First-principles data

Cu3CaO4 [No. 223]; r2SCAN+U (remark: without scattering by spins); lattice thermal conductivity along the a axis at 300 K from the Boltzmann transport equation with r2SCAN+U 17.40 W/m-K; b-axis κ_L at 300 K from the phonon BTE with r2SCAN+U 17.40 W/m-K; κ_L along c at 300 K (r2SCAN+U, phonon BTE) 17.40 W/m-K; largest eigenvalue of κ_lat (r2SCAN+U, phonon BTE, T = 300 K) 17.40 W/m-K; directionally averaged isotopically pure lattice thermal conductivity κ_lat at 300 K from the Boltzmann transport equation with r²SCAN+U 17.88 W/m-K